MACE-MPA-0 (machine-learned potential) predicts that Mo_Ta in TaRu2Al [P4/mmm] (1/8 substitution) has a substitution energy E_sub of 1.24 eV. r²SCAN+rVV10 predicts that Ge_Sn in Fe3Sn [P63/mmc] (1/6 substitution) (remark: doubtful: it includes the strain energy of another functional's geometry) has a substitution energy E_sub of -0.14 eV.